Simulation summary

Hf2MoWO10 (Cm, No. 8) was studied in PET-MAD-S 1.6 (machine-learned potential) (remark: doubtful: the cell and its end members may not have kept one structure), where its ΔE_mix vs. Pm HfWO5 and Pm HfMoO5 equals 2.901 meV atom⁻¹.